First-principles data

BeNaAgSiSe4 (No. 82), -0.8% strain applied along the [110] axis
functional: MACE-MPA-0+D3(BJ) (machine-learned potential)
strain energy per atom: -0.252 meV per atom
tension-positive uniaxial stress: 0.298 GPa

LaSc3O6 (R3)
functional: DSH
computed E_g^dir: 7.346 eV

Ba4C3F (No. 221), at the lattice parameters of Ba4O3F
functional: DFT-r2SCAN
average nearest-neighbor distance ⟨d_NN⟩: 2.764 Å
mean distance between the carbon site and the 6 closest atoms: 2.764 Å

RbSrIrH6 (No. 216)
functional: SevenNet-l3i5 (machine-learned potential)
G_H: 10.08 GPa
E_Hill: 27.67 GPa
C11: 53.46 GPa
C12: 27.35 GPa
C44: 8.47 GPa
Poisson's ratio (Hill): 0.372

TiAuZn2 (No. 225)
functional: DFT-HSE06
computed VBM–CBM gap: 0.00 eV

Mg2Cd2Hg2TeS5 (No. 5), +1.5% strain applied along the [010] axis
functional: MACE-MPA-0 (machine-learned potential)
remark: without LO-TO splitting
highest phonon wavenumber at q = 0 (without LO–TO splitting): 307 cm⁻¹

HfZrBr8 (P2)
functional: rVV10
lowest ω_opt(Γ) (< 0 if imaginary): 31.94 cm⁻¹

BaTiN2 (No. 122)
functional: SevenNet-0+D3(BJ) (machine-learned potential)
lowest ω_opt(Γ) (< 0 if imaginary): 87.15 cm⁻¹

FrKCl2 (R-3m)
functional: LDA+SOC
mean atomic volume: 33.8 Å³/atom

ZrPdAg (No. 129)
functional: SCAN+rVV10
mean atomic volume: 17.9 Å³/atom

Au6BSn2 (No. 225), at the lattice parameters of Ni6BSn2
functional: HSE12
computed VBM–CBM gap: 0.00 eV

monoclinic AlNbO4 (C2/m)
functional: DFT-PBEsol
bulk elastic modulus: 187 GPa

TiTa2Si2C5 (No. 156)
functional: PET-MAD-S 1.6 (machine-learned potential)
lowest ω_opt(Γ) (< 0 if imaginary): 82.79 cm⁻¹

Mg5Se2Te3 (R3m)
functional: PET-MAD-S 1.6 (machine-learned potential)
lowest ω_opt(Γ) (< 0 if imaginary): 29.10 cm⁻¹

ZrNbSn (No. 139), (110)-plane biaxial strain: +2%
functional: DFT-r2SCAN
remark: without LO-TO splitting
highest phonon wavenumber at q = 0 (without LO–TO splitting): 230 cm⁻¹

CuPbGeAs3 (No. 1)
functional: MACE-MPA-0 (machine-learned potential)
mean atomic volume: 25.2 Å³/atom